DFT results

Formula, Symmetry, Functional, Energy of formation [eV per atom]
KGdTe2, R-3m, r2SCAN+rVV10, -1.64
GdPtCu3Be, P-6m2, r2SCAN meta-GGA, -0.34